| Crystal | Symmetry | System | Method | Remark | Result | measured |
|---|---|---|---|---|---|---|
| cubic MgCoV2 | F-43m | - | LDA | - | volume 12.9 Å³/atom | - |
| Ag3CuSe2 | R32 | - | SevenNet-l3i5 (machine-learned potential) | - | shear modulus (Hill average) 8.97 GPa; Young's modulus (Hill average) 25.00 GPa; elastic constant C11 47.68 GPa; elastic constant C12 33.88 GPa; elastic constant C13 23.75 GPa; elastic constant C33 108.1 GPa | - |
| Ti2Ni2In | P4/mbm | - | PET-OMat-S (machine-learned potential) | - | formation energy -0.41 eV/atom | - |
| La4In2O | I4/mmm | - | HSE | - | calculated band gap 0.00 eV | - |
| trigonal RuFeSrO6 | P-31m | - | SevenNet-0 (machine-learned potential) | - | shear modulus (Hill average) 19.05 GPa; Young's modulus (Hill average) 51.43 GPa; highest zone-centre vibration of the computed cell 547.5 cm⁻¹; energy relative to the P312 order 75.78 meV/atom; Poisson's ratio (Hill average) 0.349; longitudinal speed of sound in a polycrystal 4.236 km/s | - |
| triclinic C2H6N10O2 | P-1 | +1% biaxial strain parallel to (001) | TASK | doubtful | mean electron effective mass 4.81 m_e | - |
| hexagonal CuLa | P63/mmc | - | r²SCAN | - | bulk modulus 21 GPa | - |
| AgMnS2 | P63/mmc | - | v2-sregTM | - | net magnetic moment 0.51 μB/atom | - |
| BaHfAsPO8 | Cm | +2.4% biaxial strain in the (100) plane, other dimensions held | AM05 | - | calculated smallest direct gap 4.365 eV | - |
| tetragonal Ga2SiSe | I-42d | strained +1.5% in shear between [100] and [001] | MACE-MPA-0+D3(BJ) (machine-learned potential) | - | energy relative to the unstrained cell 0.451 meV/atom; shear stress 0.424 GPa | - |
| Ca2HfFeO6 | Fm-3m | - | LDA | - | calculated band gap 0.00 eV | - |
| cubic B4SbAs3 | P-43m | - | LDA | - | shear modulus (Hill average) 119.0 GPa; Young's modulus (Hill average) 276.6 GPa; elastic constant C11 261.6 GPa; elastic constant C12 73.92 GPa; elastic constant C44 139.5 GPa | - |
| trigonal Sb2AuTe4 | P3m1 | - | LDA | - | density of states within about 0.2 eV of the Fermi level 0.514 states/eV per atom | - |
| PbSr4O5 | C2/m | - | r²SCAN | doubtful | hole mass (harmonic mean over directions) 4.013 m_e | - |
| rhombohedral nickel(II) oxide | R-3m | uniaxially strained by -0.75% along [1-100] | PBEsol+SOC | - | net magnetic moment 0.00 μB/atom | - |
| orthorhombic ZnAgSc2 | Pmma | (001) in-plane biaxial strain of +1.5%, no out-of-plane cell relaxation | MACE-MPA-0 (machine-learned potential) | - | energy relative to the unstrained cell 4.375 meV/atom; mean in-plane stress, positive in tension 2.304 GPa | - |
| Mg2Ge2P3As | C2 | P1 order with 67% unlike pairs | LDA | doubtful: it includes the strain energy of another functional's geometry | energy relative to the C2 order 0.012 meV/atom | - |
| Sc3Hf2TaIr6 | Cmmm | - | LDA+SOC | - | formation energy -0.87 eV/atom | - |
| orthorhombic AlIn5P3Sb3 | Amm2 | uniaxially strained by +2.4% along [010] | r²SCAN | - | volume 24.6 Å³/atom | - |
| trigonal Tl3Pt2 | P-3m1 | - | PET-OMat-S (machine-learned potential) | - | shear modulus (Hill average) 18.06 GPa; Young's modulus (Hill average) 50.30 GPa; elastic constant C11 92.59 GPa; elastic constant C12 68.26 GPa; elastic constant C13 64.91 GPa; elastic constant C33 126.0 GPa | - |
| rhombohedral SnCd4Se5 | R-3m | - | PET-OMat-S (machine-learned potential) | - | elastic constant C44 26.11 GPa; Poisson's ratio (Hill average) 0.306; longitudinal speed of sound in a polycrystal 3.688 km/s; transverse speed of sound in a polycrystal 1.949 km/s; elastic Debye temperature 223.2 K | - |
| orthorhombic FeLi4As2 | Immm | - | LDA | - | density of states within about 0.2 eV of the Fermi level 0.499 states/eV per atom; spin polarisation near the Fermi level -37.86 %; shear modulus (Hill average) 5.49 GPa; Young's modulus (Hill average) 14.73 GPa; largest spin moment on one atom 2.497 μB; magnetocrystalline anisotropy (positive for an easy axis) 0.283 meV/atom | - |
| Co3Sn2AgIn2 | R3m | - | PET-OMat-S (machine-learned potential) | - | formation energy 0.17 eV/atom | - |
| trigonal ordered InTe0.5Se0.5 | P3m1 | - | PET-OMat-S+D3(BJ) (machine-learned potential) | - | elastic constant C44 11.51 GPa; Poisson's ratio (Hill average) 0.279 | - |
| orthorhombic In4AgCuAu2Te8 | Amm2 | (001) in-plane biaxial strain of +3%, no out-of-plane cell relaxation | GGA-PBEsol | - | energy relative to the unstrained cell 16.38 meV/atom; mean in-plane stress, positive in tension 2.707 GPa | - |
| Co6PtGe4 | P3m1 | -1.5% biaxial strain in the (0001) plane | r²SCAN | - | calculated band gap 0.00 eV | - |
| MgGe2O5 | P-1 | - | vdW-DF2 | - | calculated smallest direct gap 2.704 eV | - |
| C6H4F4Br2N2 | P-1 | - | PET-MAD-S 1.6+D3(BJ) (machine-learned potential) | - | volume 13.3 Å³/atom | - |
| hexagonal VNbLi2Te4 | P-6m2 | - | HSE | - | calculated band gap 0.53 eV | - |
| corundum-type indium(III) oxide | - | strained +4.5% in shear between [1-100] and [11-20] | r²SCAN | - | mean electron effective mass 0.19 m_e | unstrained In2O3 (Ia-3): electron mass = 0.3 m_e (crystalline) |
| tetragonal SnPb2SiAs4 | I-42m | - | r²SCAN | - | density of states within about 0.2 eV of the Fermi level 0.340 states/eV per atom | - |
| rhombohedral AuK5As2 | R-3m | - | r²SCAN | - | formation energy -0.57 eV/atom | - |